Calculations on D03-ordered AlFe₃ (110) (thickness t = 8.1 Å) with PET-OMat-S (machine-learned potential) yield a surface energy of 2.1 J/m². Calculations on Cu₆Ni (100) [C2/m, monoclinic] (thickness t = 8.4 Å) with SevenNet-l3i5 (machine-learned potential) yield a surface energy of 1.5 J/m². Calculations on PbSSeSn (112̄0) [R3m, rhombohedral] (thickness t = 6.4 Å) with DFT (LDA) yield a surface energy of 0.6 J/m². Calculations on NbSi₆Ta₂ (001) [C222, orthorhombic] (thickness t = 19.7 Å) with SevenNet-0 (machine-learned potential) yield a surface energy of 1.6 J/m². Calculations on IrMn₃ (101̄0) [P6₃/mmc, hexagonal] (thickness t = 4.5 Å) with r2SCAN+rVV10 (remark: doubtful) yield a surface energy of 3.4 J/m². With PET-OMAD-S (machine-learned potential), we obtain for AlInN₃Sc (112̄0) [P3m1, trigonal] (thickness t = 4.7 Å) a surface energy of 2.4 J/m². Calculations on the (001) surface of rock-salt SnP [Fm-3m] (5.6 Å film) with revPBE (remark: doubtful: it includes the strain energy of another functional's geometry) yield a surface energy of 0.2 J/m². Calculations on Fe2P-type BaCl₂ (101̄0) (thickness t = 20.8 Å) with SevenNet-l3i5 (machine-learned potential) yield a surface energy of 0.2 J/m². With BLYP, we obtain for Ca₂PtZn (010) [Amm2, orthorhombic] (thickness t = 6.3 Å) a surface energy of 0.8 J/m². With PET-OMat-S (machine-learned potential), we obtain for CrMnTe₂ (110) [P4/mmm, tetragonal] (thickness t = 5.7 Å) a surface energy of 0.2 J/m². Calculations on zincblende CdSe (110) (thickness t = 4.3 Å) with DFT-PBEsol yield a surface energy of 0.3 J/m². Calculations on AlAs₃In₂ (100) [I4̄m2, tetragonal] (thickness t = 4.3 Å) with DFT-PBE yield a surface energy of 0.4 J/m². With PBE+D3(BJ), we obtain for LiNa₂O₄Sb (112̄0) [P6̄m2, hexagonal] (thickness t = 9.0 Å) (remark: doubtful: it includes the strain energy of another functional's geometry) a surface energy of 0.6 J/m². With WC, we obtain for theta-Al₂O₃ (100) [C2/m, monoclinic] (thickness t = 5.8 Å) (remark: doubtful: it includes the strain energy of another functional's geometry) a surface energy of 1.0 J/m². Measurements on Al2O3 (phase not stated) find a mean surface energy of 0.905 J/m² (face). Calculations on the (110) surface of galena (PbS) (thickness t = 6.3 Å) with DFT-PBE (remark: doubtful: it includes the strain energy of another functional's geometry) yield a surface energy of 0.6 J/m². With PW91, we obtain for BiLi₂LuS₄ (010) [C2/m, monoclinic] (thickness t = 9.6 Å) (remark: doubtful: it includes the strain energy of another functional's geometry) a surface energy of 0.8 J/m². Calculations on alpha-SiZr (010) [Pnma, orthorhombic] (thickness t = 9.4 Å) with DFT-PBE (remark: doubtful: it includes the strain energy of another functional's geometry) yield a surface energy of 1.8 J/m². With DFT-PBE, we obtain for epsilon-NNi₃ (112̄0) (thickness t = 11.5 Å) a surface energy of 1.8 J/m². With PW91, we obtain for hexagonal Si₂V (0001) (thickness t = 10.6 Å) (remark: doubtful: it includes the strain energy of another functional's geometry) a surface energy of 2.1 J/m². Calculations on RhRu₃ (010) [Pmmn, orthorhombic] (thickness t = 6.5 Å) with DFT-PBE yield a surface energy of 2.5 J/m². Calculations on AlRhTh (101̄0) [P6̄2m, hexagonal] (thickness t = 18.4 Å) with DFT-r2SCAN yield a surface energy of 1.5 J/m². With MACE-MPA-0 (machine-learned potential), we obtain for the (110) surface of PdNiGeSi [Pmm2] (9.3 Å film) a surface energy of 0.7 J/m². With RPBE, we obtain for AlN₃Sc₂ (001) [I4/mmm, tetragonal] (thickness t = 19.6 Å) (remark: doubtful: it includes the strain energy of another functional's geometry) a surface energy of 0.8 J/m². With PET-OMat-S (machine-learned potential), we obtain for B₂FeNi (010) [P2₁/m, monoclinic] (thickness t = 4.5 Å) a surface energy of 2.8 J/m².